Calculated properties

We ran transition-state theory on ωB97M-V//r2SCAN+rVV10 on methylsilane adsorbed on OH-terminated amorphous SiO2 (4.1 OH nm⁻²) (A = 1.45 nm², P = 10 Pa) (remark: not checked against measurements; one patch of a glass that a learned potential made; the slab has a lower form) and found that its log10 of the equilibrium fractional coverage by the intact molecule, ignoring reactions (250 °C) is -6.4. We ran transition-state theory on rev-vdW-DF2//r2SCAN+rVV10 on TiCl4 adsorbed on a full inhibitor layer of acetic acid (bound by AcOH + NH2* → C2H3O2* + NH3; 4.3 per nm²), less one molecule per cell, on a-Si3N4 with 4.3 NH2/nm² and 4.3 NH/nm² (A = 1.16 nm², P = 10 Pa) (remark: not checked against measurements; one patch of a glass that a learned potential made; the slab has a lower form; with estimated vibrations) and found that its log10 of the equilibrium fractional coverage by the intact molecule, ignoring reactions (250 °C) is -1.9. We ran transition-state theory on r2SCAN+rVV10 on dicarbonyl(cyclopentadienyl)(ethyl)ruthenium adsorbed on a full inhibitor layer of bis(dimethylamino)dimethylsilane (bound by SiMe2(NMe2)2 → SiC6H17N2* + ½ H2; 1.9 per nm²) on bare Ru(0001) (1.57 nm² cell, gas at 10 Pa) (remark: not checked against measurements; with estimated vibrations) and found that its log10 of the equilibrium fractional coverage by the intact molecule, ignoring reactions (250 °C) is -8.5. When bis(tert-butylimido)bis(dimethylamido)molybdenum adsorbed on a full inhibitor layer of acetylacetone (enol) (bound by Hacac → C5H7O2* + ½ H2; 2.7 per nm²), less one molecule per cell, on W (110), bare (A = 1.48 nm², P = 10 Pa) is calculated with transition-state theory on r2SCAN+rVV10 (remark: not checked against measurements; the inhibitors move aside, over an unknown barrier; with estimated vibrations), the log10 of the equilibrium fractional coverage by the intact molecule, ignoring reactions (250 °C) is -10.2.